formula, symmetry, functional, calculated offset of the absorption onset above the band gap [eV], photon energy hν at the 10 per micron onset of direct absorption [eV], "linear absorption coefficient (direct transitions, 589 nm) [per μm]", limiting efficiency of a 0.5-micrometre-thick solar cell based on the direct absorption spectrum [%]
TlPbSCl, P3m1, r2SCAN+rVV10 shifted to the HSE06 gap, 0.37, 2.98, 1.5, 18.9
Zn₃Ni₂Mn₄O₁₂, C2/c, r2SCAN+U shifted to the HSE06 gap, 0.44, 2.46, 1.4, 16.2
LiGdTe₂, R3̄m, r2SCAN+rVV10 shifted to the HSE06 gap, 0.61, 2.67, 0.95, 15.3
Ba2Se3, Cmc21, r2SCAN+rVV10 shifted to the HSE06 gap, 0.11, 2.36, 0.027, 17.4